Simulation summary

According to r²SCAN+rVV10, the reaction aniline → NHPh* + H* (by N-H scission) on NiAl(110) (clean surface) (simulation cell cross-section 0.92 nm²) has a net Bader charge of the reacting Ni atom at the TS of -1.71 e, a net Bader charge of the reacting Al atom at the TS of 1.93 e, a net Bader charge of the reacting N atom at the TS of -1.35 e and a net Bader charge of the reacting H atom at the TS of 0.00 e.
At the r²SCAN+rVV10 level, the reaction SiMe3(NMe2) → C5H14NSi* + H* (by C-H scission; SiMe3(NMe2) = (dimethylamino)trimethylsilane) on unpassivated (010)-oriented NiSi (Pnma axes, with b the smallest lattice constant) (simulation cell cross-section 1.13 nm²) (remark: the slab has a lower form) shows a net Bader charge of the reacting Ni atom at the TS of -0.24 e, a net Bader charge of the reacting Si atom at the TS of 0.71 e, a net Bader charge of the reacting C atom at the TS of -1.03 e and a net Bader charge of the reacting H atom at the TS of -0.03 e.